First-principles data

Compound  System  Method  Remark  Quadrupole coupling C_Q of ⁷¹Ga [MHz]
a-InGaZnO4  Ga atom (bonded to 4 O; 3.98 Å from the defect) at interstitial H (charge +1; as a hydroxyl; nearest metals Zn at 2.3 Å, Zn at 2.6 Å, Zn at 2.6 Å, Zn at 2.7 Å and Ga at 2.8 Å)  LAK on r2SCAN geometries  such values missed their lab check; a learned potential made the glass  -29.0